Computed values

(OH + H)/Si(100)-(2×1) at one pair per dimer with all OH along the same edge of the row, reaction O-H* + O-Ta(NMe2)4* → (O)2Ta(NMe2)3* + HNMe2 (later ligand exchange; following O-H* + Ta(NMe2)5 → O-Ta(NMe2)4* + HNMe2; the grafted Ta is bonded to one O of the surface), lateral cell size 1.18 nm² by r²SCAN+rVV10 (remark: not checked against measurements; may be largely strain) -> ΔE_rxn (to separated products) 0.04 eV, ΔE_r to the adsorbed state, before desorption -0.52 eV, desorption energy E_des of the gaseous product 0.56 eV
Rh(CH₂CHCH₂)(CO)₂* + O* -> Rh(CH₂CHCH₂)(CO)* + CO₂* on Rh (100) by r²SCAN+rVV10//rev-vdW-DF2 (remark: this method puts whole depositions too far uphill) -> energy of reaction with all species adsorbed separately 0.40 eV
Si₀.₅Ge₀.₅(100)-(2×1):Cl (one Cl per dimer atom), etch step (*Si)GeCl3 → *SiCl + GeCl2(g) (GeCl2 leaving; once the site has reacted with 2 HCl), Ge site with initial bond lengths Ge–Cl 2.15, 2.15, 2.15 Å and Ge–Si 2.43 Å, 2.15 and 2.43 Å bonds cleaved, 1.22 nm² cell by HSE06-D3(BJ)//r²SCAN+rVV10 with a ωB97M-V cluster correction (remark: not checked against measurements; includes the strain of a crowded layer; may include the relief of strain in an etched pit; one random arrangement of the alloy) -> reaction energy with the products still on the surface, before desorption -0.32 eV
reaction Ti(NH3)CpCl* → Ti(HCl)(NH2)(Cp)* on N/Ti-terminated TiN(100) by r²SCAN+rVV10//rev-vdW-DF2 (remark: this method puts whole depositions too far uphill) -> energy of reaction with all species adsorbed separately 3.23 eV
decomposition of surface-bound CH₃CH₂I to surface-bound CH₂CH₂I and H on Ru(0001) with 5.9 coadsorbed Cl atoms per nm², lateral cell area: 1.02 nm² by rev-vdW-DF2 (remark: not checked against measurements) -> energy of reaction with all species adsorbed separately 0.53 eV
formation of CH₃* and OH* from CH₃OH* on molybdenum (110) precovered with PF₃ at an areal density of 3.6 × 10¹⁴ cm⁻², lateral cell area: 1.12 nm² by rev-vdW-DF2 (remark: not checked against measurements) -> energy of reaction with all species adsorbed separately -1.85 eV
amorphous C₉₆H₅₄ (a-C:H, [H] = 36 at.%), reaction C=C + HBr → C(Br)-CH of one molecule with one C=C bond, at one 1.34 Å bond picked for a low transition state, with the attacked C bonded to 3 C, and the double bond's other C to 1 H and 2 C at angles of 119° and 126° to the bond by r²SCAN+rVV10 (remark: this method missed its lab check on reaction energies; the glass is a bond-switching model) -> energy of the product minus that of the free molecule plus the empty glass -0.64 eV
the reaction CH2CHC* + O* → CHCHC* + OH* on Pt(111) by RPBE//rev-vdW-DF2 (remark: not checked against measurements) -> energy of reaction with all species adsorbed separately 0.41 eV
the reaction AlH(Me-amd)* → Al(Me-amd)* + H* on Al/Cu-terminated η2-CuAl(001) (axes b < c < a), Me-amd: N,N'-dimethylacetamidinate by rev-vdW-DF2 (remark: this method puts whole depositions too far uphill) -> energy of reaction with all species adsorbed separately 0.70 eV
splitting of an adsorbed C₂H₄ molecule into 2 CH₂ adspecies on Co/Si-terminated CoSi₂(110) by optB88-vdW//rev-vdW-DF2 (remark: not checked against measurements) -> energy of reaction with all species adsorbed separately -0.13 eV
bond scission of adsorbed CHCHCH that gives C₂H₂* and CH* on the Al-terminated (100) surface of NiAl by r²SCAN+rVV10//rev-vdW-DF2 (remark: not checked against measurements) -> energy of reaction with all species adsorbed separately 0.42 eV
hydroxylated α-phase Al₂O₃(0001) at 15.3 bridging OH per nm², reaction O-H* + O-Ti(OH)3* → (O)2Ti(OH)2* + H2O (condensation; following O-H* + TiCl4 → O-TiCl3* + HCl and then O-TiCl3* + H2O → O-TiCl2(OH)* + HCl and then O-TiCl2(OH)* + H2O → O-TiCl(OH)2* + HCl and then O-TiCl(OH)2* + H2O → O-Ti(OH)3* + HCl; the grafted Ti is bonded to one O and two OH of the surface), lateral cell size 1.37 nm² by HSE06-D3(BJ)//r²SCAN+rVV10 (remark: not checked against measurements) -> ΔE_rxn (to separated products) 0.91 eV, ΔE_rxn to the separated products at the best site found 0.71 eV, ΔE_r to the adsorbed state, before desorption 0.16 eV, desorption energy E_des of the gaseous product 0.75 eV
the reaction C2H2* → CHC* + H* on Al-terminated Ni2Al3(10-11) by optB88-vdW//rev-vdW-DF2 (remark: not checked against measurements) -> energy of reaction with all species adsorbed separately 0.65 eV
the reaction Al(N(CH3)2)3Cl* → Al(N(CH3)2)3* + Cl* on Al/Cu-terminated θ-CuAl2(101) by rev-vdW-DF2 (remark: this method puts whole depositions too far uphill; the surface itself rearranges) -> energy of reaction with all species adsorbed separately -0.02 eV
AlH₃I* → AlH₂I* + H* on D0₂₃-ZrAl₃(110), Al-terminated by optB88-vdW//rev-vdW-DF2 (remark: this method puts whole depositions too far uphill) -> energy of reaction with all species adsorbed separately -0.21 eV
amorphous Si₄O₅N₂ network, reaction Si-N + HBr → Si-Br + H-N of one molecule with one Si-N bond, for a single 1.75 Å bond selected for a low-lying final state, target Si attached to 2 O and 2 N, leaving N 3-fold coordinated by Si at 88° and 137° to the bond by r²SCAN+rVV10 (remark: this method missed its lab check on reaction energies; a learned potential made the glass) -> energy of the product minus that of the free molecule plus the empty glass -1.57 eV
SiI₃N(CH₃)₂* → N(CH₃)₂* + SiI₃* on the Si-terminated C49-TiSi₂(021) surface (a < c < b) by rev-vdW-DF2 (remark: not checked against measurements; the surface itself rearranges; an adsorbate has partly split) -> energy of reaction with all species adsorbed separately -1.35 eV
PSG with a 1:8 P:Si atomic ratio (modeled as Si₃₂P₄O₇₄), reaction P-O + CH3OH → P-OCH3 + H-O of one molecule with one P-O bond, min. found across such bonds by r²SCAN on r²SCAN+rVV10 geometries (remark: the same calculation in r2SCAN+rVV10 missed its lab check on reaction energies; the glass is a bond-switching model) -> energy of the product minus that of the free molecule plus the empty glass -0.51 eV
LiF(100) facet, ligand transfer F* + Ga(NMe2)3 → NMe2* + GaF(NMe2)2, which hands NMe2 to a top Li atom (originally bonded to 5 F), A = 1.18 nm² per surface cell by HSE06-D3(BJ)//r²SCAN+rVV10 (remark: not checked against measurements; the product has a lower form) -> energy of reaction between the separated reactants and the separated products 2.97 eV
decomposition of surface-bound NH₃ to surface-bound NH₂ and H on Ir(111) with 9.7 coadsorbed O atoms per nm², lateral cell area: 1.03 nm² by r²SCAN+rVV10//rev-vdW-DF2 (remark: not checked against measurements; the layer rearranges into a higher form than its reference, and a lower one may exist; the search may have missed a lower arrangement of the layer) -> energy of reaction with all species adsorbed separately 1.45 eV
bare monoclinic ZrO2(-111), ligand transfer O* + COF2 → O-COF* + F*, which hands F to a top Zr atom (originally bonded to 6 O), 1.33 nm² cell by rev-vdW-DF2//r²SCAN+rVV10 (remark: not checked against measurements; the ligand ends on another atom) -> reaction energy referenced to the separated reactants -2.60 eV
reaction Mo((CH3)3CN)2(N(CH3)2)2* + H* → Mo((CH3)3CN)2(N(CH3)2)* + HN(CH3)2* on Si-terminated hexagonal MoSi2(10-11) by r²SCAN+rVV10//rev-vdW-DF2 (remark: this method puts whole depositions too far uphill) -> energy of reaction with all species adsorbed separately -1.52 eV
PH₃* → PH₂* + H* on Al/Ru-terminated RuAl(110) by rev-vdW-DF2 (remark: not checked against measurements) -> energy of reaction with all species adsorbed separately -1.01 eV
amorphous AlN, reaction Al-N + H2S → Al-SH + H-N of one molecule with one Al-N bond, at one 1.97 Å bond picked as typical, with the attacked Al bonded to 4 N, and the leaving N to 4 Al at angles of 89°, 107° and 112° to the bond by PBE0-D3(BJ) on r²SCAN+rVV10 geometries (remark: the same calculation in r2SCAN+rVV10 missed its lab check on reaction energies; a learned potential made the glass; other bonds change too; the search is unsure in glasses with a metal; the molecule falls apart with no barrier) -> energy of the product minus that of the free molecule plus the empty glass 3.80 eV
fivefold site on the (100) surface of ScF₃, ligand transfer F* + BCl3 → Cl* + BFCl2, which hands Cl to a top Sc atom (originally bonded to 5 F; already with 2 Cl in place of as many F), A = 1.62 nm² per surface cell by rev-vdW-DF2//r²SCAN+rVV10 (remark: not checked against measurements; other bonds change too) -> energy of reaction between the separated reactants and the separated products -0.55 eV, reaction energy from the separated reactants to the adsorbed products, before desorption -1.56 eV, desorption energy (E_des) of the gas-phase product 1.01 eV
α-cristobalite SiO₂(101) surface with 4.9 single silanols/nm², etch step (*O)3SiF + HCl(g) + NH3(g) → (*O)2SiClF + *OH + NH3(g) (HCl breaking the Si-O back bond, with NH3 as the proton's relay), 1.63 nm² slab model by rev-vdW-DF2//r²SCAN+rVV10 (remark: not checked against measurements) -> net energy change from isolated reactants to isolated products 0.72 eV, reaction energy from separated reactants to separated products at the most favorable site found 0.11 eV
amorphous La2Hf2O7, reaction Hf-O + NH3 → Hf-NH2 + H-O of one molecule with one Hf-O bond, at one typical bond by r²SCAN+rVV10 (remark: this method missed its lab check on reaction energies; a learned potential made the glass; the search is unsure in glasses with a metal; the attacked bond doesn't fully break) -> energy of the product minus that of the free molecule plus the empty glass 1.77 eV
the reaction Si3H8* → SiH3SiHSiH3* + H* on Si-terminated Mo3Si(110) precovered with 5.9 I per nm², 1.35 nm² cell by rev-vdW-DF2 (remark: not checked against measurements; it may split as it lands; an adsorbate has partly split) -> energy of reaction with all species adsorbed separately 0.64 eV
reaction Cu(P(CH3)3)(Cp)* + O* → Cu(P(CH3)3)* + cyclo[CH(O)CHCHCHCH]* on Cu(111) by rev-vdW-DF2 (remark: this method puts whole depositions too far uphill) -> energy of reaction with all species adsorbed separately 0.36 eV
monoclinic HfO₂(1̄11) hydroxylated to 2.3 terminal OH/nm² and 2.3 bridging OH/nm², reaction O-H* + SiH(NMe2)3 → O-SiH(NMe2)2* + HNMe2 (first ligand exchange), lateral cell size 1.31 nm² by rev-vdW-DF2//r²SCAN+rVV10 (remark: not checked against measurements; other bonds change too) -> net energy change from isolated reactants to isolated products -0.99 eV
SiH₄(a) → SiH₃(a) + H(a) on Si-terminated NiSi₂(111) predosed to a coverage of 15.6 Ni atoms/nm², lateral cell area: 1.15 nm² by rev-vdW-DF2 (remark: not checked against measurements) -> energy of reaction with all species adsorbed separately -0.16 eV
dissociation of SiFI* into SiF* and I* on the Si-terminated HfSi(210) surface (lattice parameters b < c < a) by rev-vdW-DF2 (remark: not checked against measurements) -> energy of reaction with all species adsorbed separately -0.03 eV